Within optB88-vdW//rev-vdW-DF2, hfac adsorbed on Ir(100) (hfac: hexafluoroacetylacetonate) (remark: the same calculation in rev-vdW-DF2 missed its lab check) is found to have a formation energy referenced to gas-phase H2O, CH4, HF and H2 of 7.58 eV.